DFT results

crystal	case	functional	remark	result
La/F co-substituted polar orthorhombic Hf0.5Zr0.5O2, La at 6.25% of the cation sublattice and F at 3.12% of the anion sublattice	0 GPa, one Hf15Zr15La2O62F2 quasirandom supercell, lowest of the unconstrained ferroelectric switching paths found, 32 formula units	r2SCAN+rVV10	not checked against measurements; the saddle is unconfirmed	ΔEsw (switching barrier) 43.4 meV per formula unit
orthorhombic Pca2₁ ZrO2	(111) thin film, -2% biaxial misfit strain, collective polarization reversal with the roles of the polar and spacer layers interchanged	DFT-PBEsol	not checked against measurements	ΔEsw (switching barrier) 32.5 meV per formula unit; Ps = ΔP/2 along the c axis 58.6 μC cm⁻²
wurtzite Al0.67Sc0.33N containing 8.33 at.% boron relative to total cations	-2% biaxially strained (0001) film, disorder represented by a single Al28Sc16B4N48 SQS, concerted polarization flip through the flat-layered hexagonal structure	DFT-r2SCAN	not checked against measurements	ΔEsw (switching barrier) 306.7 meV per formula unit; energy of the switched state relative to the initial state, with the dopant sites unchanged 16.0 meV per formula unit
polar orthorhombic ZrO2 (space group 29) with cation-site Mg at 3.12% and compensating O vacancies on 1.56% of the O sublattice	(001) film, εxx = εyy = +3%, single SQS cell (Zr31MgO63), lowest unconstrained switching pathway found, 32 f.u. switched	DFT-r2SCAN	not checked against measurements; the path passes a structure below both polar states; its saddle is one of uniform reversal	ΔEsw (switching barrier) 8.3 meV per formula unit
polar orthorhombic Hf0.5Zr0.5O2 (space group 29) with cation-site La at 6.25% and compensating O vacancies on 1.56% of the O sublattice	biaxially strained (+1%) (001) film, single Hf15Zr15La2O63 SQS, coherent polarization reversal, O-crossing path through Pbcm (cation planes traversed)	DFT-r2SCAN	not checked against measurements	ΔEsw (switching barrier) 155.7 meV per formula unit; energy of the switched state relative to the initial state, with the dopant sites unchanged 6.8 meV per formula unit; Ps = ΔP/2 along the c axis 68.6 μC cm⁻²
Nb/N co-substituted polar orthorhombic ZrO2, Nb at 12.5% of the cation sublattice and N at 6.25% of the anion sublattice	zero pressure, single Zr28Nb4O60N4 SQS realization, uniform (no nucleation or domain walls) switching through the tetragonal phase	HSE06 on r2SCAN+rVV10 geometries	not checked against measurements; the tetragonal structure is distorted	ΔEsw (switching barrier) 37.1 meV per formula unit
polar orthorhombic HfO2 (space group 29) with cation-site Sr at 3.12% and compensating O vacancies on 1.56% of the O sublattice	biaxially strained (+1%) (001) film, single Hf31SrO63 SQS, coherent polarization reversal, O-crossing path through Pbcm (cation planes traversed)	r2SCAN+rVV10	not checked against measurements	ΔEsw (switching barrier) 164.2 meV per formula unit; energy of the switched state relative to the initial state, with the dopant sites unchanged -0.1 meV per formula unit; Ps = ΔP/2 along the c axis 67.0 μC cm⁻²
wurtzite GaN with Zn on 25% of the cation sites and Ti on 25% of the cation sites	stress-free, one quasi-random Ga24Zn12Ti12N48 cell, uniform polarization reversal through the layered hexagonal structure	DFT-PBEsol	not checked against measurements	ΔEsw (switching barrier) 211.7 meV per formula unit; energy of the switched state relative to the initial state, with the dopant sites unchanged 8.8 meV per formula unit; Ps = ΔP/2 along the c axis 127.5 μC cm⁻²
wurtzite Al0.75Sc0.25N containing 16.7 at.% lanthanum relative to total cations	(0001) film, εxx = εyy = -2%, single SQS cell (Al28Sc12La8N48), lowest unconstrained switching pathway found, 48 f.u. switched	DFT-PBEsol	not checked against measurements; the path passes a structure below both polar states	ΔEsw (switching barrier) 26.6 meV per formula unit
polar orthorhombic HfO2 (space group 29) with cation-site Ba at 3.12% and compensating O vacancies on 1.56% of the O sublattice	biaxially strained (-2%) (111) film, single Hf31BaO63 SQS, coherent polarization reversal, O-crossing path through Pbcm (cation planes traversed)	r2SCAN+rVV10	not checked against measurements	ΔEsw (switching barrier) 138.5 meV per formula unit; energy of the switched state relative to the initial state, with the dopant sites unchanged -5.8 meV per formula unit; Ps = ΔP/2 along the c axis 62.5 μC cm⁻²; Ps along the film normal 37.2 μC cm⁻²
AlN (wurtzite), B content 16.7% of all cation sites, adjacent basal planes filled in turn by B	Al40B8N48 cell relaxed to zero stress, spatially uniform P reversal passing through the layered hexagonal configuration	DFT-PBEsol	not checked against measurements	ΔEsw (switching barrier) 331.7 meV per formula unit; energy of the switched state relative to the initial state, with the dopant sites unchanged -0.1 meV per formula unit
polar orthorhombic (Pca21) HfO2 with Zr on 50% of the cation sites	0 GPa, one Hf16Zr16O64 quasirandom supercell, lowest of the unconstrained ferroelectric switching paths found, 32 formula units	DFT-PBEsol	not checked against measurements	ΔEsw (switching barrier) 56.3 meV per formula unit
Sc/F co-substituted polar orthorhombic HfO2, Sc at 12.5% of the cation sublattice and F at 6.25% of the anion sublattice	zero pressure, single Hf28Sc4O60F4 SQS realization, uniform (no nucleation or domain walls) switching through the tetragonal phase	HSE06 on r2SCAN+rVV10 geometries	not checked against measurements; the tetragonal structure is distorted	ΔEsw (switching barrier) 80.6 meV per formula unit
wurtzite GaN containing 8.33 at.% lanthanum relative to total cations	0 GPa, one Ga44La4N48 quasirandom supercell, lowest of the unconstrained ferroelectric switching paths found, 48 formula units	r2SCAN+rVV10	not checked against measurements	ΔEsw (switching barrier) 88.3 meV per formula unit
wurtzite Al0.67Sc0.33N containing 16.7 at.% gallium relative to total cations	-3% biaxially strained (0001) film, disorder represented by a single Al24Sc16Ga8N48 SQS, concerted polarization flip through the flat-layered hexagonal structure	r2SCAN+rVV10	not checked against measurements	ΔEsw (switching barrier) 494.8 meV per formula unit; energy of the switched state relative to the initial state, with the dopant sites unchanged 1.3 meV per formula unit
orthorhombic Pca2₁ Hf0.5Zr0.5O2	(001) film, εxx = εyy = -3%, single SQS cell (Hf16Zr16O64), lowest unconstrained switching pathway found, 32 f.u. switched	DFT-r2SCAN	not checked against measurements; the path passes a structure below both polar states	ΔEsw (switching barrier) 25.9 meV per formula unit
w-Al0.83Sc0.17N with mutually compensating cation and nitrogen vacancies (2.08% and 2.08% of the respective sublattices)	zero stress, one Al39Sc8N47 SQS supercell, coherent switching path through the planar layered-hexagonal structure	HSE06 on r2SCAN+rVV10 geometries	not checked against measurements	ΔEsw (switching barrier) 116.4 meV per formula unit
polar orthorhombic (Pca21) Hf0.5Zr0.5O2 with Ce on 6.25% of the cation sites	biaxially strained (0%) (001) film, single Hf15Zr15Ce2O64 SQS, coherent polarization reversal by exchange of the polar and nonpolar spacer layers	DFT (LDA)	not checked against measurements	ΔEsw (switching barrier) 46.1 meV per formula unit; energy of the switched state relative to the initial state, with the dopant sites unchanged -0.3 meV per formula unit; Ps = ΔP/2 along the c axis 53.5 μC cm⁻²
In/Ta co-substituted Pca2₁ Hf0.5Zr0.5O2 (In on 3.12% of cation sites, Ta on 3.12% of cation sites)	zero pressure, single Hf15Zr15InTaO64 SQS realization, uniform (no nucleation or domain walls) switching through the tetragonal phase	r2SCAN+rVV10	not checked against measurements	ΔEsw (switching barrier) 61.4 meV per formula unit; energy of the switched state relative to the initial state, with the dopant sites unchanged -0.2 meV per formula unit; Ps = ΔP/2 along the c axis 53.6 μC cm⁻²
polar orthorhombic (Pca21) HfO2	(111) film at 0% biaxial strain, lowest unconstrained path found for polarization reversal in 32 formula units	DFT-r2SCAN	not checked against measurements	ΔEsw (switching barrier) 66.7 meV per formula unit
GaN (wurtzite), Ca content 12.5% and Zr content 12.5% of cation sites	0 GPa, one Ga36Ca6Zr6N48 quasirandom supercell, lowest of the unconstrained ferroelectric switching paths found, 48 formula units	HSE06 on r2SCAN+rVV10 geometries	not checked against measurements	ΔEsw (switching barrier) 69.7 meV per formula unit
Si-doped polar orthorhombic (Pca2_1) HfO2 with Si on 6.25% of the cation sites and uncompensated vacancies on 3.12% of the O sites	zero pressure, single Hf30Si2O62 SQS realization, uniform (no nucleation or domain walls) switching through the tetragonal phase	HSE06 on r2SCAN+rVV10 geometries	not checked against measurements; the tetragonal structure is distorted	ΔEsw (switching barrier) 56.7 meV per formula unit
polar orthorhombic (Pca21) Hf0.5Zr0.5O2 with Sc on 6.25% of the cation sites and compensating vacancies on 1.56% of the O sites	(111) film at +1% biaxial strain, one quasi-random Hf15Zr15Sc2O63 cell, uniform polarization reversal with the polar and spacer layers swapping roles	r2SCAN+rVV10	not checked against measurements	ΔEsw (switching barrier) 45.6 meV per formula unit; energy of the switched state relative to the initial state, with the dopant sites unchanged 9.0 meV per formula unit; Ps = ΔP/2 along the c axis 47.5 μC cm⁻²; Ps along the film normal 27.3 μC cm⁻²
AlN (wurtzite), Zn content 4.17% and Ti content 4.17% of cation sites	0 GPa, one Al44Zn2Ti2N48 quasirandom supercell, lowest of the unconstrained ferroelectric switching paths found, 48 formula units	DFT-PBEsol	not checked against measurements	ΔEsw (switching barrier) 85.1 meV per formula unit